Computed values

We ran hybrid DFT (HSE06) on V_Si near SiO2/4H-SiC on the polar (0001) and (000-1) faces (interface 2: SiO2 on C-face 4H-SiC(000-1), depth in SiC: 3.8 Å, nearest neighbors of site: 4 C) (remark: one site in one model; the defect moves or rebonds away from this site; this method missed its lab check) and found that its vertical level above valence band of 4H-SiC (charge +2 to +1) is 1.62 eV, its relaxation energy after the vertical transition (charge +2 to +1) is 0.38 eV, its vertical level above valence band of 4H-SiC (charge +1 to +2) is 0.86 eV, its relaxation energy after the vertical transition (charge +1 to +2) is 0.37 eV and its mass-weighted displacement ΔQ between the charge states (+2/+1) is 0.7 amu^½ Å.